{"compound": "amorphous 2:1:2 indium-gallium-zinc oxide", "system": "quenched structure 7, no defects", "method": "HSE06 ΔSCF on r2SCAN geometries", "remark": "such values missed their lab check; a learned potential made the glass", "change in mean BE(O 1s) − mean BE(In 3d) vs. crystalline In2O3 [eV]": 0.12, "change in the average O 1s − Ga 2p binding energy difference relative to crystalline β-Ga2O3 [eV]": -0.38, "change in mean BE(O 1s) − mean BE(Zn 2p) vs. crystalline ZnO [eV]": -0.34}
{"compound": "amorphous 3:2:1 indium-gallium-zinc oxide", "system": "quenched structure 7, no defects", "method": "LAK ΔSCF on r2SCAN geometries", "remark": "such values missed their lab check; a learned potential made the glass", "change in mean BE(O 1s) − mean BE(In 3d) vs. crystalline In2O3 [eV]": 0.00, "change in the average O 1s − Ga 2p binding energy difference relative to crystalline β-Ga2O3 [eV]": -0.32, "change in mean BE(O 1s) − mean BE(Zn 2p) vs. crystalline ZnO [eV]": -0.22}